| compound | space group | case | functional | remark | result | experiment |
|---|---|---|---|---|---|---|
| CoPtNi3Cu2Al7 | Amm2 | - | PET-OMat-S (machine-learned potential) | - | mean atomic volume 13 Å³/atom | - |
| Mg4Sc5Ni | P4/mmm | Cd_Mg (site 1 of 2), 25% Cd | HSE06 hybrid DFT | doubtful: a missing or small moment may come from starting with too little spin, or none | net spin magnetization integrated over the cell 0.066 Bohr magnetons; largest atomic spin magnetic moment 0.016 Bohr magnetons | - |
| MnFe2CoNi2 | P4mm | (110)-oriented surface, 6.9 Å film | r2SCAN meta-GGA | doubtful: it includes the strain energy of another functional's geometry | E_surf 1.8 J m-2 | - |
| Mn3Ga2Al2 | C2/m | (100)-oriented surface, 4.0 Å film | HSE06 hybrid DFT | - | electron work function 4.4 eV | - |
| GaAlSSe2 | Cc | - | MS1 | - | effective mass of electrons 0.30 m_e | - |
| V2Sn | I4/mmm | - | DFT-LDA | - | mean atomic volume 15 Å³/atom | - |
| MgIn2Se4 | P-42m | neutral O interstitial, 28-atom cell, from the pure elements | r2SCAN meta-GGA | - | ΔE_f -0.6 eV | - |
| La2Ni3Ge | P-6m2 | (11-20)-oriented surface, 8.2 Å film | r2SCAN+rVV10 | - | electron work function 3.6 eV | - |
| Sn6Se2S3 | C2 | - | r2SCAN meta-GGA | - | mean separation ⟨d⟩ between sulfur and its 6 closest neighbors 2.929 Å; mean separation ⟨d⟩ between selenium and its 6 closest neighbors 3.020 Å | - |
| cerium diphosphide | P2_1/c | (010)-oriented surface, 6.2 Å film | DFT (PBEsol) | - | E_surf 0.9 J m-2 | - |
| In4GaPSb4 | Cm | (010)-oriented surface, 4.5 Å film | r2SCAN meta-GGA | - | mean nearest-neighbor separation 2.611 Å; slab thickness between the outermost nuclei 3.127 Å; minimum interatomic distance 2.496 Å | - |
| Sn4Cd4S4Te3Se | Fmm2 | - | MACE-MPA-0 (machine-learned potential) | doubtful: the cell and its end members may not have kept one structure | alloy formation enthalpy from the Pmmn parent compounds SnCdSSe and SnCdSTe 1.177 meV/atom | - |
| Zr2V3Pt | P6_3/mmc | neutral Vac_V, 36-atom cell | r2SCAN meta-GGA | - | average outward displacement of the defect's nearest neighbors -0.074 Å; largest atomic shift in the host crystal 0.277 Å | - |
| wurtzite boron monophosphide | P6_3mc | - | HSE12 | - | theoretical width of the largest electronic gap close to E_F 1.925 eV; theoretical energy gap between occupied and unoccupied states 1.925 eV | BP (zinc blende, F-43m): band gap 2.0 eV |
| hexagonal zirconium(II) oxide | - | (10-11)-oriented surface, 5.2 Å film | r2SCAN meta-GGA | - | N(E) within ~0.2 eV of E_F 0.545 states/eV per atom | - |
| AsP5 | Cm | 2D sheet, 2 layers | DFT-LDA | doubtful | ionization potential (IP) 5.1 eV | - |
| TiRhCoSn | F-43m | - | HSE06 hybrid DFT | not the ground state | magnetic moment per atom 0.5 Bohr magnetons per atom | - |
| Ba3RaTe4 | Pm-3m | - | HSEsol+SOC | - | theoretical band gap 1.9 eV | - |
| In2BSb3 | I-4m2 | - | HSEsol | - | N(E) within ~0.2 eV of E_F 0.031 states/eV per atom | - |
| MoCr | Fd-3m | (111)-oriented surface, 13.8 Å film | WC | doubtful: it includes the strain energy of another functional's geometry | E_surf 3.5 J m-2 | - |
| SrPd2In | P6_3/mmc | - | optB88-vdW | - | N(E) within ~0.2 eV of E_F 0.469 states/eV per atom | - |
| Pt2Fe3Si2 | C2/m | - | AM05 | - | N(E) within ~0.4 eV of E_F 0.823 states/eV per atom; spin polarization near the Fermi level -50.62 %; largest atomic spin magnetic moment 2.264 Bohr magnetons | - |
| Co2Pd3 | R-3m | - | N12 | - | N(E) within ~0.2 eV of E_F 1.258 states/eV per atom; spin polarization near the Fermi level -51.34 %; largest atomic spin magnetic moment 1.785 Bohr magnetons | - |
| Zr2Ni2Ag | P4/mbm | (100)-oriented surface, 10.5 Å film | r2SCAN+rVV10 | doubtful: the average over energy may be far from the value at the Fermi level itself, and can even change the other way | N(E) within ~0.2 eV of E_F 0.695 states/eV per atom | - |